First-principles data

## BaMg<sub>2</sub>BiSb [Pnma]
r²SCAN results
crystallographic density D<sub>x</sub>: 5.25 g/cm^3
decomposition energy ΔE<sub>d</sub> (compound minus competing phases): 38 meV/atom
cohesive energy (E<sub>coh</sub>): 2.90 eV atom⁻¹

## ordered Na<sub>0.125</sub>Li<sub>0.875</sub>Mg<sub>0.5</sub>Cd<sub>0.5</sub>Bi [Cm]
r2SCAN+rVV10 results
crystallographic density D<sub>x</sub>: 6.00 g/cm^3
decomposition energy ΔE<sub>d</sub> (compound minus competing phases): 35 meV/atom
cohesive energy (E<sub>coh</sub>): 2.28 eV atom⁻¹

## La3Co2NbO9 [P21/c]
r2SCAN+U results
crystallographic density D<sub>x</sub>: 6.65 g/cm^3
decomposition energy ΔE<sub>d</sub> (compound minus competing phases): -3 meV/atom

## HoYRu2B4 [Amm2]
r²SCAN results
crystallographic density D<sub>x</sub>: 7.19 g/cm^3
decomposition energy ΔE<sub>d</sub> (compound minus competing phases): 253 meV/atom
N(E<sub>F</sub>): 0.22 per eV per atom

## iron dioxide [C2/m]
r2SCAN+U results
crystallographic density D<sub>x</sub>: 4.42 g/cm^3
decomposition energy ΔE<sub>d</sub> (compound minus competing phases): 175 meV/atom

## Sc<sub>3</sub>Zn<sub>3</sub>O [Fd-3m]
r²SCAN results
crystallographic density D<sub>x</sub>: 5.40 g/cm^3
decomposition energy ΔE<sub>d</sub> (compound minus competing phases): -8 meV/atom
cohesive energy (E<sub>coh</sub>): 4.00 eV atom⁻¹
N(E<sub>F</sub>): 0.51 per eV per atom

## ThCu<sub>2</sub>Si<sub>2</sub> [I4/mmm]
r²SCAN results
crystallographic density D<sub>x</sub>: 8.35 g/cm^3
decomposition energy ΔE<sub>d</sub> (compound minus competing phases): -77 meV/atom
cohesive energy (E<sub>coh</sub>): 5.21 eV atom⁻¹
N(E<sub>F</sub>): 0.27 per eV per atom

## Ba3AlN3 [P-1]
r²SCAN results
crystallographic density D<sub>x</sub>: 5.65 g/cm^3
cohesive energy (E<sub>coh</sub>): 4.31 eV atom⁻¹

## Ag<sub>3</sub>TaSe<sub>4</sub> [P-43m]
r2SCAN+rVV10 results
crystallographic density D<sub>x</sub>: 5.85 g/cm^3
decomposition energy ΔE<sub>d</sub> (compound minus competing phases): 11 meV/atom
cohesive energy (E<sub>coh</sub>): 4.01 eV atom⁻¹

## Te<sub>7</sub>S<sub>2</sub> [C2]
r2SCAN+rVV10 results
crystallographic density D<sub>x</sub>: 5.43 g/cm^3
decomposition energy ΔE<sub>d</sub> (compound minus competing phases): 42 meV/atom
cohesive energy (E<sub>coh</sub>): 2.59 eV atom⁻¹

## NaAl2GeAs [P3m1]
r2SCAN+rVV10 results
crystallographic density D<sub>x</sub>: 3.47 g/cm^3
decomposition energy ΔE<sub>d</sub> (compound minus competing phases): 10 meV/atom
cohesive energy (E<sub>coh</sub>): 3.53 eV atom⁻¹

## PtCu3 [Pm-3m]
r²SCAN results
crystallographic density D<sub>x</sub>: 12.81 g/cm^3
decomposition energy ΔE<sub>d</sub> (compound minus competing phases): -21 meV/atom
cohesive energy (E<sub>coh</sub>): 4.50 eV atom⁻¹
N(E<sub>F</sub>): 0.39 per eV per atom

## NaC<sub>4</sub> [Immm]
optB86b-vdW results
crystallographic density D<sub>x</sub>: 1.54 g/cm^3
decomposition energy ΔE<sub>d</sub> (compound minus competing phases): 33 meV/atom
N(E<sub>F</sub>): 0.20 per eV per atom

## MoCrB<sub>2</sub> [Amm2]
r²SCAN results
crystallographic density D<sub>x</sub>: 7.41 g/cm^3
decomposition energy ΔE<sub>d</sub> (compound minus competing phases): 34 meV/atom
cohesive energy (E<sub>coh</sub>): 5.82 eV atom⁻¹
N(E<sub>F</sub>): 0.68 per eV per atom

## AgCu<sub>2</sub>TaTe<sub>4</sub> [P-42m]
r2SCAN+rVV10 results
crystallographic density D<sub>x</sub>: 6.96 g/cm^3
decomposition energy ΔE<sub>d</sub> (compound minus competing phases): -6 meV/atom
cohesive energy (E<sub>coh</sub>): 4.00 eV atom⁻¹

## ordered Mg<sub>0.25</sub>Cd<sub>0.75</sub>Se [P-43m]
r²SCAN results
crystallographic density D<sub>x</sub>: 4.99 g/cm^3
decomposition energy ΔE<sub>d</sub> (compound minus competing phases): 3 meV/atom
cohesive energy (E<sub>coh</sub>): 2.82 eV atom⁻¹

## pyrochlore Y2Ti2O7 [Fd-3m]
r²SCAN results
crystallographic density D<sub>x</sub>: 4.98 g/cm^3
decomposition energy ΔE<sub>d</sub> (compound minus competing phases): 9 meV/atom
cohesive energy (E<sub>coh</sub>): 7.05 eV atom⁻¹
expt.: density 5030 kg/m³

## V<sub>4</sub>O<sub>5</sub> [I4/m]
r²SCAN results
crystallographic density D<sub>x</sub>: 5.26 g/cm^3
decomposition energy ΔE<sub>d</sub> (compound minus competing phases): 1 meV/atom
cohesive energy (E<sub>coh</sub>): 6.15 eV atom⁻¹

## CuBeSe<sub>2</sub> [P-4m2]
r²SCAN results
crystallographic density D<sub>x</sub>: 5.15 g/cm^3
decomposition energy ΔE<sub>d</sub> (compound minus competing phases): 51 meV/atom
cohesive energy (E<sub>coh</sub>): 3.71 eV atom⁻¹
N(E<sub>F</sub>): 0.54 per eV per atom

## potassium dithioferrate [C2/m]
r²SCAN results
crystallographic density D<sub>x</sub>: 2.57 g/cm^3
decomposition energy ΔE<sub>d</sub> (compound minus competing phases): 11 meV/atom
cohesive energy (E<sub>coh</sub>): 3.89 eV atom⁻¹
expt.: KFeS2 (C2/c): density 2.56 g/cm³

## Cs<sub>2</sub>LiAsO<sub>3</sub> [P2<sub>1</sub>/m]
r²SCAN results
crystallographic density D<sub>x</sub>: 4.26 g/cm^3
decomposition energy ΔE<sub>d</sub> (compound minus competing phases): 20 meV/atom
cohesive energy (E<sub>coh</sub>): 3.82 eV atom⁻¹

## KW<sub>2</sub>SbO<sub>8</sub> [P1]
r²SCAN results
crystallographic density D<sub>x</sub>: 5.83 g/cm^3
decomposition energy ΔE<sub>d</sub> (compound minus competing phases): 49 meV/atom
cohesive energy (E<sub>coh</sub>): 5.63 eV atom⁻¹

## KMnTe<sub>2</sub> [I-4m2]
r²SCAN results
crystallographic density D<sub>x</sub>: 4.31 g/cm^3
decomposition energy ΔE<sub>d</sub> (compound minus competing phases): 127 meV/atom
cohesive energy (E<sub>coh</sub>): 2.90 eV atom⁻¹
N(E<sub>F</sub>): 0.38 per eV per atom

## Zr<sub>3</sub>C<sub>2</sub>Cl<sub>2</sub> [R-3m]
r²SCAN results
crystallographic density D<sub>x</sub>: 5.06 g/cm^3
decomposition energy ΔE<sub>d</sub> (compound minus competing phases): -14 meV/atom
cohesive energy (E<sub>coh</sub>): 6.51 eV atom⁻¹
N(E<sub>F</sub>): 0.22 per eV per atom